Cs2RbAu3As2 (cesium rubidium gold arsenide) [R-3m, No. 166] / hybrid DFT (HSE06) / computed E_g (direct) 2.01 eV / computed band gap with SOC 1.74 eV
RbLaHf2O6 (rubidium lanthanum hafnium oxide) [I-42m, No. 121] / DFT (r2SCAN) / mass density 8.11 g/cm³ / energy above the convex hull of competing phases 52 meV/atom / cohesive energy of the solid 6.93 eV atom⁻¹
ZrIrZnAl [F-43m] / r²SCANh / enthalpy of formation -0.79 eV atom⁻¹
Au4FNa5O8 [C2/m, No. 12] / DFT (r2SCAN) / bulk modulus K 66 GPa